DFT results

Crystal, Space group, Theory, Average volume per atom [Å3/atom]
niobium(IV) sulfide (NbS2), Cmcm, r²SCAN+rVV10, 19.6
Cr2 Li3 S6 Ti1, C2/m, DFT-r2SCAN, 16.0
Mn1 Na3 O8 Rh3, R-3m, r²SCAN+U, 11.2
Co1 La6 Ni3, P21/c, DFT-r2SCAN, 27.0
Np1 O6 Pt1 Sr1, P-31c, DFT-r2SCAN, 15.0
Ba2CdBi2, Ibam, r²SCAN+rVV10, 39.3
Cs1 F6 K1 Te1, P3, DFT-r2SCAN, 20.0
TaVSi, Pnma, DFT-r2SCAN, 14.5
C10H11F4N3O6, C2, r²SCAN+rVV10, 9.1
FeCuP, P4/nmm, DFT-r2SCAN, 12.0
C12H18O4, Cc, r²SCAN+rVV10, 8.1
H1 O3 V1, P21/m, r²SCAN+rVV10, 10.4